wurtzite AlN (P6_3mc), nitrogen–aluminum divacancy, charge -1, spin 1/2, about Cs symmetry, nucleus: Al with 4 N at 1.87 to 1.93 Å, 5.05 Å from the atom with the most spin, mean of 2 alike / PBEsol on HSE06 geometries / ²⁷Al CQ: 5.06 MHz / atomic spin population (Voronoi partitioning): 0.004 electrons
alpha-Al2O3 (R-3c), germanium substituting for aluminum, charge 0, spin 1/2, about C3 symmetry, nucleus: Al with 6 O at 1.85 to 1.97 Å, 3.59 Å from the atom with the most spin, mean of 3 alike / DD-PBE0 on HSE06 geometries (remark: this charge is never the stable one) / ²⁷Al CQ: 2.31 MHz / atomic spin population (Voronoi partitioning): 0.002 electrons